Calculations on SnFeLaSrO₆ [Pc, No. 7] with r2SCAN+U yield a vibrational contribution to the free energy at 50 K of 57 meV per atom, a vibrational contribution to the free energy at 100 K of 55 meV per atom, a vibrational contribution to the free energy at 200 K of 45 meV per atom, a vibrational contribution to the free energy at 298 K of 26 meV per atom, a vibrational contribution to the free energy at 600 K of -70 meV per atom and a vibrational contribution to the free energy at 1000 K of -253 meV per atom. Calculations on δ-Al₃Pd₂ with DFT-r2SCAN yield a vibrational contribution to the free energy at 50 K of 39 meV per atom, a vibrational contribution to the free energy at 100 K of 37 meV per atom, a vibrational contribution to the free energy at 200 K of 23 meV per atom, a vibrational contribution to the free energy at 298 K of -1 meV per atom, a vibrational contribution to the free energy at 600 K of -116 meV per atom and a vibrational contribution to the free energy at 1000 K of -328 meV per atom.